## InGaNAs, (11-20)-cut slab, about 8 Å thick (on the ordered crystal's own axes), with P for the outermost As
HSE results
calculated band gap: 1.19 eV

## In3Ga2Sb5 (C2), (100) surface, 15.1 Å film
GGA-PBEsol results
calculated band gap: 0.54 eV